First-principles data

reaction Ti(N(CH3)2)Cl2* → Ti(N(CH3)2)Cl* + Cl* on Si-terminated C54-TiSi2(111) by rev-vdW-DF2 (remark: this method puts whole depositions too far uphill) -> ΔE of reaction with adsorbates at infinite separation 0.28 eV
chlorine-covered silicon (001) 2×1 surface, reaction SiH2(g) + Cl* → SiH2Cl* (insertion in a surface bond) at a surface Ge atom next to Ge, 2.36 nm² supercell by ωB97M-V//r2SCAN+rVV10 with a CCSD(T) cluster correction (remark: not checked against measurements; a lower path may exist; a structure isn't fully relaxed) -> transition-state energy relative to the separated reactants -1.55 eV
H interstitial in an Pt(111)/amorphous Al2O3/Pt(111) stack, 1.1 Å from the outermost electrode layer at interface 1, areal density 9.9×10¹³ cm⁻² by DFT-HSE06 (remark: one site in one model; run without spin; only its sign was checked against measurements) -> electron Schottky barrier shift (positive if the effective work function rises) 0.00 eV
solid C12H28GeO4 (SMILES CC(C)[O][Ge]([O]C(C)C)([O]C(C)C)[O]C(C)C), molecular solid, I41/a, 2 f.u. per primitive cell by PBE0-D4//rev-vdW-DF2 (remark: the same calculation in rev-vdW-DF2 missed its lab check on differences between like compounds) -> electronic sublimation energy (no vibrational corrections) 90.8 kJ mol⁻¹, ΔH_subl at T = 298 K 86.7 kJ mol⁻¹, dispersion component (D4) of the static energy of sublimation 102.6 kJ mol⁻¹
N on O's site in amorphous InGaZnO4 (cooled at 270 K/ps), at an O site originally bonded to Ga at 1.90 Å, Ga at 2.04 Å, In at 2.12 Å, In at 2.30 Å by DFT-HSE06 (remark: a learned potential made the glass; not checked against measurements, and a related check on crystals missed; one site in one model) -> (+/−) charge transition level above the VBM 2.02 eV
amorphous In-Zn oxide (In:Zn = 1:3), O atom (bonded to 1 In and 2 Zn; to 3 In and 2 Zn without the defect; 2.75 Å from the defect) at an O vacancy holding two H (charge +2; as one H on metal and a hydroxyl; the missing O was bonded to 1 In and 3 Zn; nearest metals Zn at 2.0 Å, Zn at 2.3 Å, Zn at 2.4 Å, In at 2.4 Å and Zn at 3.2 Å) by DFT-r2SCAN (remark: not checked against measurements; a learned potential made the glass; without the cell's charged background, about 0.2 eV higher per unit of positive charge; with the core hole its sign may differ) -> initial-state O 1s core-level binding energy shift relative to the O average in the defect-free film 0.45 eV, initial-state oxygen 1s core-electron binding energy minus that of the same atom without the defect 0.30 eV
the gas-phase oxidative addition CuCp + H2 → CuH2Cp by PW6B95-D3(BJ)//ωB97X-D3(BJ) (remark: the same calculation in ωB97M-V missed its lab check on transition metals' reaction enthalpies; a species has a lower, rearranged form; a species is a high-lying triplet, not what would really form) -> reaction enthalpy ΔHr (298 K) 211.3 kJ mol⁻¹
dissociation of Ru(cyclo[C(CH2CH2)CHCHCHCHCH])(CHD)* into Ru(CHD)* and cyclo[C(CH2CH2)CHCHCHCHCH]* on the Ru(10-15) surface, chd: 1,3-cyclohexadiene by harmonic transition-state theory on optB88-vdW//rev-vdW-DF2 (remark: the same calculation in rev-vdW-DF2 missed its lab check on barriers; no saddle, and the path may rise further) -> log₁₀(k_−1/s⁻¹), reverse step, per site with θ = 1 for each reacting adsorbate, T = 300 °C 3.8